Calculated properties

| Formula | System | Method | Remark | Harmonic vibrational frequency [cm^-1] |
|---|---|---|---|---|
| amorphous SiO2 with 4.1 OH per nm² | band of the Si-C stretch of CH2 bonded to C and Si (mixed with the skeletal bend at Si bonded to C, two Cl and O; one mode per cell) at the reacting site after the step O-H* + Si(nPr)Cl3 → O-Si(nPr)Cl2* + HCl, 1.5 nm² cell | r2SCAN+rVV10 | such values missed their lab check in r2SCAN+rVV10; one small patch, and a learned potential made the glass; the product may have lower forms | 786 |